## MnNaH₃ in Pm3̄m
LDA (VWN) results
remark: not the ground state
total magnetic moment per atom: 0.00 μ_B/atom

## BiFeO3 in R3m
PBE+U results
total magnetic moment per atom: 0.00 μ_B/atom
observed: BiFeO3 (perovskite): saturation moment per atom = 0.01 μB (in a saturating field, 5 K, weak ferromagnetism of canted antiferromagnet, epitaxial film, SQUID magnetometry)

## EuTl3Si7 in R-3c
PBE+U results
total magnetic moment per atom: 0.71 μ_B/atom

## ReMo₂ZrS₈ in P3m1
LDA results
total magnetic moment per atom: 0.02 μ_B/atom